DFT results

1. hexagonal gallium(III) nitride, nearest-neighbor Mn_Ga–B_Ga pair, q = +2, point group Cs: RPBE at r2SCAN's lattice average distance between the defect B atom and 3 neighboring N atoms 1.530 Å